formula, system, method, remark, log10 of the uptake rate ratio of Pt(111) to SiO2 at 150 °C
bare Pt(111) versus amorphous SiO2 with 4.1 OH per nm², "initial uptake of HfCl4 after the inhibitor (dimethylamino)trimethylsilane (100 Pa; a full layer wherever it stays), precursor at 10 Pa", transition-state theory on r2SCAN+rVV10 (no better than guessing on published processes), "this method missed its lab check on sticking probabilities; first steps on ideal surfaces, not a film's selectivity; one patch of a glass that a learned potential made; the slab has a lower form; this approach missed its lab check on selectivity; uptake on Pt(111) is rough; uptake on SiO2 may be too high", 9.6